Simulation summary

We ran HSE06-D3(BJ)//r2SCAN+rVV10 on the etch step H2O2(g) → H2O (near the surface, with no covalent bond to it) + O (on a further Si and a further H), with the surface's Si-H parted (the first reaction of H2O2 near the Si-Si back bond of (*Si)Si(OH)3; once the site has reacted with 2 H2O) on Si(111), with one H on each top Si atom (1.15 nm² cell) (remark: its k-points omit Γ, so the gap may be too wide) and found that its computed band gap of the thin slab before the reaction step, including surface states is 1.93 eV, its highest occupied level of the slab relative to the vacuum level before reaction is -5.13 eV, its E_LUMO − E_vac of the slab before reaction is -3.20 eV, its computed transition-state bandgap of the thin slab with surface states is 1.64 eV and its computed bandgap of the thin slab with surface states in the adsorbed-product configuration is 1.92 eV.
When cyclo-CCCHCH(O)CHCH_ads at the Ru(10-15) surface is calculated with rev-vdW-DF2, the d_min(O–Ru), adsorbate O to surface Ru is 2.06 Å, the d_min(C–Ru), adsorbate C to surface Ru is 2.05 Å, the intramolecular O–C bond length of the adsorbed species is 1.46 Å and the longest C-C bond length in the adsorbate is 1.52 Å.
When the P_{O} defect in alpha-aluminium oxide in R-3c (charge state 0, 1 unpaired electron, isotropic average) is calculated with HSE06 (partly with r2SCAN force constants) + T-matrix and Boltzmann transport (remark: the same calculation in r2SCAN missed its lab check; leaves out scattering by the defect's spin or reorientation), the defect concentration at which κ_latt(300 K) is 10% below its defect-free value is 2.9e+19 per cm³ and the defect concentration at which κ_latt(300 K) is 50% below its defect-free value is 4.7e+20 per cm³.
We ran PBE0-D3(BJ) on r2SCAN+rVV10 geometries on the reaction Si-O + H2O → Si-OH + H-O of one molecule with one Si-O bond in amorphous phase of CaMgSi2O6 (one typical bond, r(Si–O) = 1.68 Å, CN(attacked Si) = 4 O, CN(leaving O) = 2 Si + 1 Ca, θ at O = 89°, 124° relative to the bond) (remark: barely checked against measurements; a learned potential made the glass; other bonds change too; probably about 0.2 eV too low, to judge by coupled cluster on molecules; the search is unsure in glasses with a metal; includes the molecule's move from another atom, where it may react more easily) and found that its activation energy E_a from the lowest-energy pre-reaction state at the bond is 1.07 eV.